DFT results

According to r2SCAN+rVV10, Pb2MgBr2F4 (#99) has a ΔE_f of -2.37 eV/atom. At the DFT (PBE) level, Pa3UN6 (P2/m) shows a ΔE_f of -1.56 eV/atom. At the r2SCAN meta-GGA level, LaRhZn2 (#62) (spin-restricted) shows a ΔE_f of -0.63 eV/atom. At the r2SCANh level, LaBiO2Cl2 (#51) shows a ΔE_f of -2.49 eV/atom. At the HSE06 hybrid DFT level, LaLuO2F2 (#13) shows a ΔE_f of -3.98 eV/atom. At the DFT (PBE) level, Na3Mn2SbO6 (#12) shows a ΔE_f of -1.52 eV/atom. At the r2SCAN meta-GGA level, Mn5NiRhPd (#123) shows a ΔE_f of -0.32 eV/atom. According to r2SCAN+U+rVV10, CsFe2OCl5 (#12) has a ΔE_f of -1.44 eV/atom. According to r2SCAN meta-GGA, Be2TiO4 (#148) has a ΔE_f of -3.04 eV/atom. According to r2SCAN+rVV10, Se18Br2 (#5) has a ΔE_f of -0.01 eV/atom. At the r2SCAN meta-GGA level, Os9Al7 (#221) shows a ΔE_f of -0.34 eV/atom. At the HSEsol level, K2SbBrCl5 (P-1) shows a ΔE_f of -1.38 eV/atom. At the r2SCAN meta-GGA level, LaTiO3 (R-3c) shows a ΔE_f of -3.51 eV/atom. At the r2SCAN meta-GGA level, Cs2RbAg3P2 (#166) shows a ΔE_f of -0.38 eV/atom. According to r2SCAN+U, CoPt3O4 (#15) has a ΔE_f of -0.57 eV/atom. At the r2SCAN+rVV10 level, Cu3ICl2 (#119) shows a ΔE_f of -0.42 eV/atom. At the DFT (PBE) level, La2CdMnO6 (P21/c) shows a ΔE_f of -2.47 eV/atom. According to r2SCAN+rVV10, Hg3Re2O8 (P-1) has a ΔE_f of -1.31 eV/atom. According to r2SCAN meta-GGA, MoSI (#2) has a ΔE_f of -0.59 eV/atom. According to r2SCAN meta-GGA, Ca2ReTcO6 (P21) has a ΔE_f of -2.34 eV/atom. According to DFT (PBE), Al2Zr2O5S2 (#139) has a ΔE_f of -2.66 eV/atom. According to r2SCAN meta-GGA, LiPbF3 (#63) has a ΔE_f of -2.73 eV/atom. At the DFT (PBE) level, potassium hexafluoroarsenate(V) (#225) shows a ΔE_f of -2.42 eV/atom. According to HSE06 hybrid DFT, GaTiTaO6 (P42nm) has a ΔE_f of -2.73 eV/atom.